Computed values

* YPSe4 (space group P-1): r²SCAN+D3(BJ)-ATM electron effective mass m* 0.70 m0
* (110) Sn2OFBr surface (space group Cmme), 10.3 Å film: HISS (remark: doubtful: it includes the strain energy of another functional's geometry) γ_surf 0.06 J/m^2
* AlB3P2As2 (space group P3m1), S-for-P substitution (S_P) (site 1 of 2), 1 in 8: HSE06 hybrid DFT electronic DOS in a window of about ±0.4 eV centered on the Fermi energy 0.105 states/eV per atom
* NdPdGe2 (space group Cmcm): DFT (PBEsol) (remark: doubtful: the run may have ended in a false, metastable or unconverged electronic or spin state) E_f -0.78 eV per atom
* TaMn2B4 (space group Immm), Ga-for-B substitution (Ga_B) (3-fold site), 1 in 20: DFT (PBEsol) (remark: doubtful: the average over energy may be far from the value at the Fermi level itself, and can even change the other way) spin polarisation near the Fermi level -7.89 %
* FeAlO4 (space group I4_1md): r2SCAN meta-GGA (remark: not the ground state) a-axis lattice constant 6.180 Å, unit cell dimension c 5.607 Å
* Ag3PS4 (silver orthothiophosphate) (space group Pmn2_1), Ir-for-P substitution (Ir_P), 1 in 4: r²SCAN+SOC ΔE_sub 1.66 eV
* Hf5TaRu6 (space group Immm): r2SCAN meta-GGA E_f -0.78 eV per atom